Computed values

- In₂Sb₂STe₅, ultrathin sheet, keeping the Bi₂Sb₂STe₅ lattice: rev-vdW-DF2 (remark: doubtful) electron work function 5.16 eV
- NbSeTe, sheet, on the lattice of MoSeTe: DFT (LDA) (remark: doubtful) electron work function 5.08 eV
- MoReSe4, sheet: rev-vdW-DF2 electron work function 4.38 eV
- Ge2S3Te, sheet, -0.8% biaxial strain in its plane: DFT-PBEsol (remark: doubtful) electron work function 5.16 eV
- SnGeBi₄Se₈, ultrathin sheet, isotropic in-plane strain of +1%: rev-vdW-DF2 (remark: doubtful) electron work function 5.85 eV
- Ti₄Se₃Te₅, ultrathin sheet: r2SCAN+rVV10 (remark: doubtful) electron work function 5.05 eV
- RePtSe₂Te₂, ultrathin sheet: optB86b-vdW (remark: doubtful) electron work function 4.40 eV
- HfZrTi₂Se₈, ultrathin sheet, uniaxially strained in-plane by -0.5%, normal to a shortest lattice vector: DFT (LDA) electron work function 5.57 eV
- GeSeTe, ultrathin sheet, isotropic in-plane strain of -0.5%: MS2 (remark: doubtful) electron work function 5.10 eV
- InC₁₂, ultrathin sheet, keeping the LiC₁₂ lattice: DFT-PBEsol electron work function 3.62 eV
- TaTiS₂Se₂, ultrathin sheet: DFT (LDA) (remark: doubtful) electron work function 5.97 eV
- plutonium tribromide, ultrathin sheet: PBEsol+SOC (remark: doubtful) electron work function 5.21 eV